Compound & Space group & System & Theory & Result \\
\hline
Cd₅SSeTe₃ & R3m & under biaxial strain of +4.5% in the (0001) plane & SCAN & calculated band gap 0.59 eV \\
CrAu₃ & Pm-3m & under biaxial strain of +1% in the (001) plane & PBEsol & net magnetic moment μ 1.12 μB per atom \\
RuNi₅Cu₄ & P4/mmm & - & PET-OMat-S (machine-learned potential) & formation energy per atom 0.05 eV atom⁻¹ \\
NiRhPdGa & F-43m & under biaxial strain of +1% in the (001) plane & PBEsol & net magnetic moment μ 0.20 μB per atom \\